| compound | symmetry | functional | width of hyperbolic range [eV] | mean interband ε2 from 800 to 2500 nm |
|---|---|---|---|---|
| YbPtIn2 | Cmcm | r²SCAN | 0.00 | 38 |
| Mg2InN | P63/mmc | r²SCAN | 1.90 | 28 |